| crystal | symmetry | system | theory | E_vac − EF [eV] |
|---|---|---|---|---|
| BaAu2GaAl | #129 | (100) facet, 6.9 Å film | HISS | 3.32 |